Simulation summary

## Ce substituting for Hf at the 180° domain wall on (010) in ferroelectric orthorhombic (Pca2_1) HfO$_2$, with the tetragonal pattern kept and the polar layers in register, charge 0, defect at (0, 0, 0) of the non-polar parent's cell, one defect per 53 Å² of wall
r2SCAN+rVV10 results
minimum Ce bond length at the lowest-energy domain-wall site: 2.13 Å
net Bader charge of Ce at its preferred position at the wall: 2.42 e
smallest Ce bond length, lower-energy domain: 2.12 Å
Bader atomic charge of Ce in the domain where it is most stable: 2.41 e

## Ce substituting for Zr at the 180° domain wall on (010) in ferroelectric orthorhombic (Pca2_1) ZrO$_2$, with the tetragonal pattern kept and the polar layers in register, charge 0, defect at (0, 0, 0) of the non-polar parent's cell, one defect per 54 Å² of wall
r2SCAN+rVV10 results
minimum Ce bond length at the lowest-energy domain-wall site: 2.20 Å
net Bader charge of Ce at its preferred position at the wall: 2.41 e
smallest Ce bond length, lower-energy domain: 2.13 Å
Bader atomic charge of Ce in the domain where it is most stable: 2.41 e